Hg₃Sr (space group #194), r2SCAN-relaxed structure by HSE06 → ρλ along the a axis at constant λ 15.6 ×10⁻¹⁶ Ω m², resistivity–mean free path product for transport along c, constant-λ approximation 12.2 ×10⁻¹⁶ Ω m², resistivity times electron mean free path (same λ for all states, from the directional mean of the conductivity) 14.3 ×10⁻¹⁶ Ω m²